[r2SCAN+U] (010) WLuO4 surface (#13), top layer 2 O, then Lu: perpendicular relaxation of the outermost oxygen atoms away from the slab's central plane = 0.01 Å
[DFT-r2SCAN] MnTaV2O8 (Cmmm), (100) surface, ending in 2 O over MnTaV2O4: perpendicular relaxation of the outermost oxygen atoms away from the slab's central plane = 0.13 Å